DFT results

We ran r²SCAN on Y2TiO5 [P21/c] and found that its mass density is 5.16 g/cm3 and its cohesive energy (E_coh) is 7.08 eV atom⁻¹.

We ran r²SCAN+rVV10 on W2SiO6 [C2/m] and found that its mass density is 7.14 g/cm3, its E_compound − E_competing phases is 72 meV per atom and its cohesive energy (E_coh) is 6.68 eV atom⁻¹.

We ran r²SCAN+rVV10 on the niobium selenide NbSe [P2_1/m] and found that its mass density is 7.08 g/cm3, its E_compound − E_competing phases is 65 meV per atom, its cohesive energy (E_coh) is 5.58 eV atom⁻¹ and its electronic density of states at the Fermi level N(EF) is 0.41 per eV per atom.

When the magnesium tin molybdenum selenide Mg2SnMoSe6 [P2_1/m] is calculated with r²SCAN+rVV10, the mass density is 5.41 g/cm3, the E_compound − E_competing phases is 88 meV per atom, the cohesive energy (E_coh) is 3.79 eV atom⁻¹ and the electronic density of states at the Fermi level N(EF) is 0.21 per eV per atom.

When LaGaWO6 [Pmmn] is calculated with r²SCAN, the mass density is 7.07 g/cm3, the E_compound − E_competing phases is 48 meV per atom and the cohesive energy (E_coh) is 6.26 eV atom⁻¹.

When CuInAlTe4 [P1] is calculated with r²SCAN+rVV10, the mass density is 5.51 g/cm3, the E_compound − E_competing phases is 48 meV per atom and the cohesive energy (E_coh) is 3.27 eV atom⁻¹.

We ran r²SCAN+rVV10 on Au2SbI [C2/m] and found that its mass density is 9.68 g/cm3, its E_compound − E_competing phases is 51 meV per atom, its cohesive energy (E_coh) is 3.05 eV atom⁻¹ and its electronic density of states at the Fermi level N(EF) is 0.20 per eV per atom.

We ran r²SCAN+rVV10 on Zn2GaSbN4 [I-4m2] and found that its mass density is 7.58 g/cm3, its E_compound − E_competing phases is 306 meV per atom, its cohesive energy (E_coh) is 3.46 eV atom⁻¹ and its electronic density of states at the Fermi level N(EF) is 0.05 per eV per atom.

We ran r²SCAN on intermetallic Cu3Zn3In [P4/nmm] and found that its mass density is 8.28 g/cm3, its E_compound − E_competing phases is 28 meV per atom, its cohesive energy (E_coh) is 2.72 eV atom⁻¹ and its electronic density of states at the Fermi level N(EF) is 0.24 per eV per atom.

When Si3BP5 [Cm] is calculated with r²SCAN+rVV10, the mass density is 2.36 g/cm3, the E_compound − E_competing phases is 70 meV per atom and the cohesive energy (E_coh) is 4.45 eV atom⁻¹.

We ran r²SCAN+rVV10 on the scandium indium selenide ScIn3Se6 [I4_1/amd] and found that its mass density is 5.36 g/cm3, its E_compound − E_competing phases is 24 meV per atom and its cohesive energy (E_coh) is 3.81 eV atom⁻¹.

When the indium chromium oxide In2CrO3 [P-3] is calculated with r²SCAN+U, the mass density is 6.52 g/cm3, the E_compound − E_competing phases is 156 meV per atom and the electronic density of states at the Fermi level N(EF) is 0.03 per eV per atom.

When the strontium tin telluride Sr4SnTe5 [I4] is calculated with r²SCAN+rVV10, the mass density is 5.06 g/cm3 and the cohesive energy (E_coh) is 4.04 eV atom⁻¹.

We ran r²SCAN on the vanadium oxide V3O7 [P1] and found that its mass density is 3.93 g/cm3 and its cohesive energy (E_coh) is 5.86 eV atom⁻¹. Experimentally, V3O7 (C2/c) has a density of 3.58 g/cm³.

When the titanium tantalum carbide TiTa3C [P4/nmm] is calculated with r²SCAN, the mass density is 13.19 g/cm3, the E_compound − E_competing phases is 125 meV per atom, the cohesive energy (E_coh) is 7.55 eV atom⁻¹ and the electronic density of states at the Fermi level N(EF) is 0.98 per eV per atom.

When C3Sb5As [P-3] is calculated with r²SCAN+rVV10, the mass density is 5.86 g/cm3, the E_compound − E_competing phases is 18 meV per atom and the electronic density of states at the Fermi level N(EF) is 0.07 per eV per atom.

We ran r²SCAN on intermetallic CoCu7 [Fm-3m] and found that its mass density is 9.09 g/cm3, its E_compound − E_competing phases is 66 meV per atom, its cohesive energy (E_coh) is 3.93 eV atom⁻¹ and its electronic density of states at the Fermi level N(EF) is 0.31 per eV per atom.

When Cu2MnHfS4 [Pc] is calculated with r²SCAN+rVV10, the mass density is 5.67 g/cm3 and the cohesive energy (E_coh) is 4.87 eV atom⁻¹.

We ran r²SCAN on the manganese gallium silicide Mn2GaSi [C2/m] and found that its mass density is 5.96 g/cm3, its E_compound − E_competing phases is 173 meV per atom, its cohesive energy (E_coh) is 3.62 eV atom⁻¹ and its electronic density of states at the Fermi level N(EF) is 0.51 per eV per atom.

We ran GGA-PBEsol on intermetallic V11Mn8Al5 [C2/m] and found that its mass density is 6.38 g/cm3, its E_compound − E_competing phases is 103 meV per atom and its electronic density of states at the Fermi level N(EF) is 0.81 per eV per atom.

When Cu2NiWS6 [P21] is calculated with r²SCAN+rVV10, the mass density is 5.39 g/cm3, the E_compound − E_competing phases is 85 meV per atom, the cohesive energy (E_coh) is 4.45 eV atom⁻¹ and the electronic density of states at the Fermi level N(EF) is 0.39 per eV per atom.

We ran GGA-PBEsol on the cobalt palladium telluride CoPd2Te2 [C2] and found that its mass density is 9.08 g/cm3, its E_compound − E_competing phases is 125 meV per atom and its electronic density of states at the Fermi level N(EF) is 0.74 per eV per atom.

When Co4Sn5 [P2/m] is calculated with r²SCAN, the mass density is 6.36 g/cm3, the E_compound − E_competing phases is 62 meV per atom, the cohesive energy (E_coh) is 3.85 eV atom⁻¹ and the electronic density of states at the Fermi level N(EF) is 0.38 per eV per atom.

When intermetallic ScMgNi5 [R3m] is calculated with r²SCAN, the mass density is 6.70 g/cm3, the E_compound − E_competing phases is 15 meV per atom, the cohesive energy (E_coh) is 4.46 eV atom⁻¹ and the electronic density of states at the Fermi level N(EF) is 0.77 per eV per atom.